| Compound | Symmetry | Method | Average first-shell bond length around the Rb site [Å] |
|---|---|---|---|
| Rb₂HSeI | P2₁/m | DFT-r2SCAN | 3.467 |
| Rb4TeSeS4 | Cm | DFT-HSE06 | 3.734 |